Computed values

When Si on Ga's site near the interface of amorphous Al2O3 on β-Ga2O3(-201) (2.3 Å into the β-Ga2O3 from interface 1) is calculated with HISS (remark: one site in one model; shallow levels aren't counted), the stable charge across the gap of β-Ga2O3 is 1 e.